DFT results

- Sc₃Co₂F₁₅ [P2/m]: r2SCAN+U mass density 2.80 g/cm3, formation energy ΔE_cp relative to the most competing phases 24 meV/atom
- Ga₂LiBrCl₆ [Fdd2]: r2SCAN+rVV10 mass density 2.30 g/cm3, formation energy ΔE_cp relative to the most competing phases 39 meV/atom, cohesive energy (E_coh) 3.15 eV atom⁻¹